Computed values

GeSb2Te4 (#160) by r2SCANh (remark: doubtful) -> calculated maximum gap around the Fermi energy 0.516 eV, calculated energy of the lowest unoccupied state relative to the highest occupied state 0.516 eV